Simulation summary

HSE06 on r²SCAN geometries predicts that interstitial H (charge 0; as H on metal; nearest metals Zn at 1.9 Å, In at 2.0 Å, Ga at 2.6 Å, In at 2.9 Å and Zn at 3.0 Å) in a-In–Ga–Zn–O with cation ratio In:Ga:Zn = 3:1:2 (remark: not checked against measurements; a learned potential made the glass; the structure isn't a minimum in HSE06; this form is never the stable one in HSE06) has a standard deviation of the whole ESR pattern from In, Ga and H hyperfine splittings of 37.7 mT, a standard deviation of the whole ESR pattern from In, Ga and H hyperfine splittings (without the nucleus that adds most) of 16.1 mT and a participation ratio of the spin (as a share of a cell of about 170 atoms) of 0.045.